{"formula": "amorphous Si2N2O with 1.7 NH2, 3.4 OH and 3.4 NH per nm²", "case": "etch step (*O)Si(OH)3 + H2O(g) + H2O(g) → *OH + H2O(g) + Si(OH)4(g) (H2O breaking the last Si-O back bond, with a second H2O as the proton's relay; once the site has reacted with 2 H2O), at the Si that starts bonded to O at 1.62, O at 1.63, O at 1.63 and O at 1.68 Å, whose 1.68 Å bond breaks, 1.18 nm² cell", "xc": "r2SCAN+rVV10", "remark": "its edge-sharing tetrahedra may be unusually reactive; one patch of a glass that a learned potential made; one site of one small amorphous model; the surface is metastable, as it has a lower form", "length of the newly formed O–H bond in the product [Å]": 0.97}
{"formula": "amorphous indium-gallium oxide (2:1 In:Ga)", "case": "O atom (bonded to 3 In and 1 Ga at 2.00 to 2.18 Å), pristine, quenched model 7", "xc": "HSE06 on r2SCAN geometries", "remark": "such values missed their lab check; a learned potential made the glass", "¹⁷O quadrupolar coupling constant C_Q [MHz]": -1.17}
{"formula": "elementary step Zn(Me-amd)* → Zn* + Me-amd* on the Co(0001) surface", "case": "Me-amd: N,N'-dimethylacetamidinate", "xc": "rev-vdW-DF2", "remark": "this method missed its lab check; the saddle has no imaginary mode on a rigid slab", "activation energy (Ea) relative to the adsorbed reactant state [eV]": 0.01}
{"formula": "monoclinic HfO2", "sg": "P21/c", "case": "Sr on Hf's site next to Zr on Hf's site, charge -1, spin 1/2, about C1 symmetry, nucleus: Sr with 7 O at 2.28 to 2.48 Å, part of the defect, 2.37 Å from the atom with the most spin", "xc": "r2SCAN on HSE06 geometries", "CQ(⁸⁷Sr) [MHz]": 77.9, "atomic spin population (Voronoi partitioning) [electrons]": 0.018}
{"formula": "the reaction AlH2(EtCp)* → AlH2* + (EtCp)* on Al/Ru-terminated RuAl(110)", "xc": "harmonic transition-state theory on r2SCAN+rVV10//rev-vdW-DF2", "remark": "the same calculation in rev-vdW-DF2 missed its lab check on barriers; close to its periodic image, so may depend on the cell's size; the barrier may be too low, as DFT didn't follow the whole path; the slab's lower magnetic state isn't used", "log10 of the reverse rate coefficient in s⁻¹ per surface site at 300 °C, for unit coverages of the reacting species": 3.2, "reactive sticking coefficient at 300 °C (log10)": 0.0}
{"formula": "amorphous In-Ga-Zn oxide (In:Ga:Zn = 1:4:1)", "case": "O atom (bonded to 1 In, 1 Ga and 1 Zn; 2.82 Å from the defect) at an O vacancy holding one H (charge +1; as H on metal; the missing O was bonded to 3 Ga; nearest metals Ga at 1.8 Å, Ga at 2.0 Å, Ga at 2.5 Å, Ga at 3.4 Å and In at 3.6 Å)", "xc": "HSE06 on r2SCAN geometries", "remark": "such values missed their lab check; a learned potential made the glass", "¹⁷O quadrupolar coupling constant C_Q [MHz]": 5.84}
{"formula": "amorphous indium-zinc oxide (1:3 In:Zn)", "case": "O atom (bonded to 2 In and 2 Zn; 3.14 Å from the defect) at an O vacancy holding one H (charge +1; as H on metal; the missing O was bonded to 3 In and 1 Zn; nearest metals In at 2.0 Å, In at 2.3 Å, Zn at 2.6 Å, In at 2.7 Å and In at 3.6 Å)", "xc": "DFT (r2SCAN)", "remark": "not checked against measurements; a learned potential made the glass; without the cell's charged background, about 0.2 eV higher per unit of positive charge; with the core hole its sign may differ", "O 1s binding energy shift without final-state effects, relative to the O average in the defect-free film [eV]": 0.01, "O 1s BE shift (initial state only, same atom, defective minus pristine) [eV]": 0.05}
{"formula": "(0001)-oriented hexagonal La2O3 with a hydroxylated surface carrying 10.0 OH sites per nm²", "case": "adsorbed product of the step O-AlCl2* + H2O → O-AlCl(OH)* + HCl (earlier: AlCl3 monomer binds at O-H and loses Cl as HCl), 0.83 nm⁻² coverage", "xc": "r2SCAN on r2SCAN+rVV10 geometries", "remark": "one of several forms of this termination; the surface is metastable, as it has a lower form; the product may have lower forms", "E_vac(with adsorbate) − E_vac(without adsorbate) [eV]": 0.68}
{"formula": "zinc-blende ZnS", "sg": "F-43m", "case": "Ag on Zn's site next to a vacancy of Zn, in its lowest form at each charge", "xc": "hybrid DFT (HSE06)", "remark": "not checked against measurements", "double acceptor level (1-/2-) above Ev [eV]": 1.58, "pressure coefficient of the (-1/-2) charge transition level with respect to the valence band edge [meV/GPa]": -29, "linear pressure coefficient of E_CBM − ε(-1/-2) [meV/GPa]": 92}
{"formula": "a-Al2O3 on a-SiO2", "case": "O atom (bonded to 2 Al at 1.68 to 1.74 Å with an angle of 125°; 2.1 Å from the defect's centre; 1.7 Å into the amorphous Al2O3 from the interface) at an O vacancy (charge +2; 0.5 Å into the amorphous Al2O3 from the interface) in a stack", "xc": "HSE06 ΔSCF", "remark": "atoms' shifts narrowly missed their lab check; one small model of the interface; includes a wider rearrangement of the stack", "O 1s core-level shift relative to the same atom in the defect-free structure [eV]": -1.52}
{"formula": "ligand-exchange equilibrium [Ge(OH)5]⁻ + C6H6O ⇌ [Ge(C6H5O)(OH)4]⁻ + H2O in water", "case": "ligand, in any protonation state: phenolate", "xc": "LC-ωPBE-D3(BJ)/SMD//B3LYP-D4 with no outer waters", "remark": "not checked against measurements, and ωB97M-V/SMD's mean absolute error on binding constants is 9.3 log units", "log Keq at 25 °C": 0.1}
{"formula": "orthorhombic antimony selenide", "case": "point defect Pd_i", "xc": "r2SCAN+rVV10 with HSE06 band edges", "remark": "a lower state may be missing; a further charge may be stable", "lowest stable charge state [e]": -2}
{"formula": "trigonal tantalum hemicarbide", "sg": "P-3m1", "case": "vacancy-assisted Fe migration, substituting for Ta, as a complex with a vacant Ta site", "xc": "RPBE on r2SCAN geometries", "remark": "not checked against measurements; activation energies built on it missed their lab check", "migration barrier within the (001) plane [eV]": 2.89, "Em (3D), upper bound [eV]": 4.30, "highest transition-state energy among the impurity hops, referenced to the ground-state impurity–vacancy complex [eV]": 2.46}
{"formula": "the reaction MoH* → Mo* + H* on Mo/Si-terminated tetragonal MoSi2(110)", "xc": "RPBE//rev-vdW-DF2", "remark": "the top lies below the separated reactants or products", "activation energy (Ea) relative to the adsorbed reactant state [eV]": 0.31}
{"formula": "OH/Si(111) (1 ML, atop)", "case": "Hf atom (bonded to 4 Cl, and to 2 O of the surface) of intact adsorbed HfCl4, 0.87 nm⁻² coverage", "xc": "HSE06 ΔSCF on r2SCAN+rVV10 geometries", "remark": "not checked against measurements; an idealized termination; less sure, as electrons probably drifted into a level that the hole pulls down; less sure for a transition metal in a compound", "Hf 4f7/2 binding energy shift relative to Hf bonded to 4 Cl in gas-phase HfCl4 [eV]": -2.36}
{"formula": "gas-phase protolysis Ni(CH2CHCH2)Cp + HBr → NiCpBr + CH3CHCH2", "xc": "transition-state theory with Eckart tunneling on ωB97M-V//ωB97X-D3(BJ)", "remark": "this method missed its lab check on rates; needs a change of spin, so may be far slower; another path, which needs no crossing of spins, may set the rate", "log10 of the per-collision reaction probability at 100 °C for the triplet pathway in the high-pressure limit": -11.4, "log10 of the per-collision reaction probability at 200 °C for the triplet pathway in the high-pressure limit": -9.5, "log10 of the per-collision reaction probability at 300 °C for the triplet pathway in the high-pressure limit": -8.2, "log10 of the per-collision reaction probability at 400 °C for the triplet pathway in the high-pressure limit": -7.3}
{"formula": "short-circuited Mo(110)/Hf0.5Zr0.5O2(001)/Mo(110) capacitor with a polar Pca2_1 film", "case": "8-cation-plane ordered-alloy film, bcc Mo electrodes strained to the film's in-plane lattice, abrupt monodomain model, P referenced to cubic fluorite, P pointing up (bottom to top), one H interstitial between cation planes 3 and 4 counted from the bottom, 1 per 79 Å², charge-neutral supercell, layers numbered from the interface P points away from", "xc": "r2SCAN+rVV10", "remark": "not checked against measurements", "mean QTAIM charge of the cations in cation plane 7 [e]": 2.66, "mean QTAIM charge of the cations in cation plane 8 [e]": 2.25}
{"formula": "Y2Si2O7 with an amorphous structure", "case": "one Ne atom, at one cell's bottleneck, in a ring of 2 Y, 2 Si and 4 O atoms, centred 1.51 Å from the nearest atom of the undisturbed glass, closest contact Ne to O 2.22 Å", "xc": "rev-vdW-DF2 on r2SCAN+rVV10 geometries", "remark": "not checked against measurements; a learned potential made the glass; bonds of the glass change", "activation energy for permeation, from the gas phase to the top of the easiest path through the glass [eV]": 2.12, "activation energy for diffusion, from the most stable site to the top of the easiest path through the glass [eV]": 2.01}
{"formula": "intermediate of the gas-phase ligand exchange Cu(acac)2 + Al(C2H5)3 → Cu(C2H5)(acac) + Al(C2H5)2(acac)", "case": "doublet, with both the old and the new bonds; acac: acetylacetonate", "xc": "ωB97X-D3(BJ)", "sum of atomic spin populations over the first reactant": 0.89}
{"formula": "[Ba(NO3)(H2O)8]⁺(aq)", "case": "capped square antiprismatic, singlet, ligand bound by 1 O; ligand, in any protonation state: nitrate", "xc": "ωB97M-V/SMD//B3LYP-D4 with 12 explicit outer waters", "total IAO charge on the outer water molecules [e]": 0.21}
{"formula": "the reaction N2H4* → 2 NH2* on Ru(10-15) precovered with 0.6 cymene per nm²", "case": "1.69 nm² cell, cymene: p-cymene", "xc": "r2SCAN+rVV10//rev-vdW-DF2", "remark": "the same calculation in rev-vdW-DF2 missed its lab check on clean surfaces' barriers; the search may have missed a lower arrangement of the layer; any barrier to entering the layer is left out", "saddle-point energy with respect to the gaseous reactant [eV]": -1.48}
{"formula": "wurtzite Al0.67Sc0.33N(0001) thin-film capacitor with its top and bottom Pt(111) electrodes shorted together", "case": "8 cation planes thick, ordered alloy with zigzag chains of the rarer cation, fcc Pt strained to fit the film, abrupt single-domain model, with Sc in place of all the outermost cations at its top interface, polarized away from the top interface, planes counted from the interface that the polarization points away from", "xc": "r2SCAN+rVV10", "remark": "not checked against measurements", "cation–anion polar displacement along the film normal in cation plane 7 [Å]": 0.49, "cation–anion polar displacement along the film normal in cation plane 8 [Å]": 0.55}
{"formula": "bare bixbyite In2O3(111)", "case": "recoil ejection of O from the surface, kick 25° from the outward normal at a random open azimuth to the O atom, which has 3 O-In bonds to the surface and is outermost, 1.78 nm² cell at 0 K", "xc": "HSE06 on r2SCAN geometries", "remark": "not checked against measurements; not converged with the k-mesh", "rigid dissociation energy for loss of neutral O (no atoms relaxed) [eV]": 5.80}
{"formula": "bare Ir(111)", "case": "ordered monolayer of the thiol C11H24OS (R-SH → RS* + ½ H2, R = 11-hydroxyundecyl), 5.24 molecules per nm², 1 per cell", "xc": "rev-vdW-DF2", "remark": "not checked against measurements; a thicker slab probably binds a little more strongly", "per-molecule reaction energy ΔEr (from the uncoated surface and gaseous reactant, ΔEr < 0 favorable) [eV]": -2.48, "area-normalized reaction energy with respect to the uncoated substrate and the vapor (negative values favorable) [eV/nm²]": -13.0}
{"formula": "SiC", "sg": "F-43m", "case": "F on C's site at the C core of the 90° Shockley partial, Burgers vector 1/6⟨112⟩, line along ⟨110⟩, glide plane (111), core structure: glide set, with the double-period reconstruction, one defect per 12.3 Å of line", "xc": "HSE06 on r2SCAN geometries", "remark": "the same calculation in r2SCAN missed its lab check in Si", "Eb to the dislocation (Eb > 0 attractive), EF − E_VBM = 0.55 eV [eV]": 2.26, "Eb to the dislocation (Eb > 0 attractive), EF − E_VBM = 2.23 eV [eV]": 3.49}
{"formula": "tetragonal iridium oxide", "sg": "P4_2/mnm", "case": "P at a vacancy trap on the Ir sublattice, P coordinated by 6 O, vacancy formation energy included, P from PH3 releasing H2, removed Ir referenced to elemental Ir", "xc": "DFT (r2SCAN)", "remark": "not checked against measurements", "solution energy E_sol excluding zero-point energy [eV]": -1.91, "E_sol (with ZPE) [eV]": -2.08}
{"formula": "amorphous Ga-Zn oxide (Ga:Zn = 5:1)", "case": "O atom (neighbours Ga at 1.85 Å (which has 4 O), Ga at 1.92 Å (4 O), Ga at 1.99 Å (4 O); 2.22 Å from the defect) at an O vacancy (charge +2; the missing O was bonded to 4 Ga; nearest metals Ga at 1.9 Å, Ga at 2.1 Å, Ga at 2.2 Å, Ga at 2.4 Å and Ga at 3.6 Å), 1 eV broadening, energy scale calibrated to ZnO's measured peak", "xc": "LAK with a full core hole on r2SCAN geometries", "remark": "such values missed their lab check; a learned potential made the glass", "E_onset (O K-edge, σ = 0.25 Mb) [eV]": 532.65, "O K-edge absorption centroid position in the 528–548 eV window [eV]": 538.53, "energy of the 1st of 2 peaks in the oxygen K-edge X-ray absorption spectrum [eV]": 533.9, "hν at the 2nd of 2 O K-edge absorption maxima [eV]": 537.5}
{"formula": "amorphous phase of In-Ga-Zn-O with 2:1:2 cation stoichiometry", "case": "O atom (bonded to 2 In and 2 Zn; 3.04 Å from the defect) at an O vacancy holding one H (charge -1; as H on metal; the missing O was bonded to 1 In, 1 Ga and 1 Zn; nearest metals Ga at 1.5 Å, Zn at 1.9 Å, In at 2.0 Å, Zn at 3.4 Å and Zn at 3.7 Å)", "xc": "HSE06 on r2SCAN geometries", "remark": "such values missed their lab check; a learned potential made the glass; it may ionize in a larger cell; metals trap two of the electrons, and in HSE06 such forms are almost never as stable as charge +1; the sign means little, as η is near 1", "¹⁷O quadrupolar coupling constant C_Q [MHz]": 2.06}
{"formula": "gaseous Ta(NH2)2Br3", "xc": "ωB97X-D3(BJ)", "electric dipole magnitude [D]": 2.57}
{"formula": "a single Al adatom on Au(111) under 1.5% of biaxial tension", "xc": "DFT (PBEsol)", "remark": "the same calculation in r2SCAN+rVV10 missed its lab check on metal adatoms; the adatom is metastable, as it's lower once it enters or rearranges the surface", "adsorption energy relative to the free atom (negative = bound) [eV]": -3.838}
{"formula": "Si2Cl6* → SiCl2SiCl3* + Cl* step on PtSi(011) with Si termination, axes b < a < c, and 5.1 F per nm² preadsorbed", "case": "surface cell area 1.58 nm²", "xc": "RPBE//rev-vdW-DF2", "remark": "the layer rearranges into a higher form than its reference, and a lower one may exist", "saddle-point energy with respect to the gaseous reactant [eV]": 4.13, "coverage-induced shift of the transition-state energy from its clean-surface value, both relative to the gas phase [eV]": 2.94}
{"formula": "homogeneous gas-phase silylation step SiH2I2 + SiH2Cl2 → SiH2ISiHCl2 + HI", "xc": "transition-state theory with Eckart tunneling on ωB97M-V//ωB97X-D3(BJ)", "remark": "not checked against measurements", "log10 of the ratio of reaction rate to collision rate at 100 °C in the high-pressure limit": -35.8, "log10 of the ratio of reaction rate to collision rate at 200 °C in the high-pressure limit": -29.4, "log10 of the ratio of reaction rate to collision rate at 300 °C in the high-pressure limit": -25.1, "log10 of the ratio of reaction rate to collision rate at 400 °C in the high-pressure limit": -22.1}